LuAlO3 in Pnma by HSE06 hybrid DFT => net magnetic moment 0.00 μB/atom
FeCrO(PO4) in Pnnm, #58 by r2SCAN+U => net magnetic moment 0.00 μB/atom
SrCa2Pb4S7 in P1 by r2SCAN+rVV10 => net magnetic moment 0.00 μB/atom
GdAg8Cd2AuGe4Te8Se8 in C2 by r2SCAN+rVV10 (remark: the magnetic order is undecided) => net magnetic moment 0.22 μB/atom
hafnium oxide (Hf12O23) in Cm, #8 by r2SCAN meta-GGA => net magnetic moment 0.00 μB/atom
Tl2Sc3Zr2N4 in P-3m1 by r2SCAN meta-GGA => net magnetic moment 0.00 μB/atom
platinum aluminum silicide (Pt2AlSi) in Pmn21, #31 by r2SCAN meta-GGA => net magnetic moment 0.00 μB/atom
double perovskite Cs2NaBiCl6 by r2SCAN+rVV10 => net magnetic moment 0.00 μB/atom
Cs7GeAs7S15 in P1, #1 by r2SCAN+rVV10 => net magnetic moment 0.00 μB/atom
Ag15InSn7TcSe8S16 in P1, #1 by r2SCAN meta-GGA => net magnetic moment 0.00 μB/atom
YTh2GeSi4 in Amm2, #38 by r2SCAN meta-GGA => net magnetic moment 0.00 μB/atom
intermetallic LiIrBe2 in Fm-3m, #225 by r2SCAN+rVV10 => net magnetic moment 0.00 μB/atom
radium niobium oxide (Ra2Nb2O7) in Cmc21, #36 by r2SCAN+rVV10 => net magnetic moment 0.00 μB/atom
intermetallic MnCo in Cmmm, #65 by r2SCAN meta-GGA => net magnetic moment 0.00 μB/atom
zirconium titanium nitride (ZrTi2N3) in Immm, #71 by r2SCAN meta-GGA => net magnetic moment 0.00 μB/atom
CaAl2As2 in P63/mmc by r2SCAN+rVV10 => net magnetic moment 0.00 μB/atom
NaMgMoO4(OH) in Pnma, #62 by HSE06 hybrid DFT => net magnetic moment 0.00 μB/atom
SbAs3Se6 in P21/m, #11 by HSE06+D3 => net magnetic moment 0.00 μB/atom
Mg7Sn8GeF48 in R-3, #148 by r2SCAN meta-GGA => net magnetic moment 0.00 μB/atom
CsLiMg6(BF4)14 in P-3 by r2SCAN meta-GGA => net magnetic moment 0.00 μB/atom
HfTe4 in Cccm by r2SCAN+rVV10 => net magnetic moment 0.00 μB/atom
tetragonal zircon BiVO4 by r2SCAN+U => net magnetic moment 0.00 μB/atom
α-PbO2-type SnO2 in Pbcn by HSE06 hybrid DFT => net magnetic moment 0.00 μB/atom
barium calcium gallium nitride (Ba2CaGa2N4) in Pnna, #52 by r2SCAN+rVV10 => net magnetic moment 0.00 μB/atom